Crystal, Space group, System, Functional, Result
germanium(IV) nitride, I-43d, lattice parameters set to Zr3N4 values, DFT-PBEsol, average nearest-neighbor distance ⟨dNN⟩ 1.827 Å; average of the 8 shortest interatomic distances from the Ge site 2.482 Å
Fe3Pt2Ni, P4/mmm, on the lattice of Fe3Co2Ni, DFT-PBEsol, average nearest-neighbor distance ⟨dNN⟩ 2.381 Å; average of the 14 shortest interatomic distances from the Pt site 2.636 Å